r²SCAN+rVV10 predicts that InSe on SnSe2 has an interlayer binding energy of 12.0 meV/Å², a d_int of 3.49 angstrom and an interface dipole energy of -0.0232 eV. r²SCAN+rVV10 predicts that Ar(100) [Fm-3m] on top of BaS(100) [Fm-3m] has a work of interfacial separation of 0.149 J/m^2, a shortest nearest-neighbor distance across the interface of 3.62 angstrom and an interface dipole potential of -0.0924 eV. r²SCAN+rVV10 predicts that CoSi(100) [P213] on top of Ge(100) [Fd-3m] has a shortest nearest-neighbor distance across the interface of 2.27 angstrom and an interface dipole potential of 0.124 eV. r²SCAN+rVV10 gives Ga2O3(100) [C2/m] on top of InP(100) [F-43m] a work of interfacial separation of 0.613 J/m^2, a shortest nearest-neighbor distance across the interface of 2.26 angstrom and an interface dipole potential of -0.0425 eV.